Calculated properties

PBE0 predicts that Na₄AlHfSi₂O₈(PO₄) in No. 9 has a calculated electronic band gap of 6.8 eV.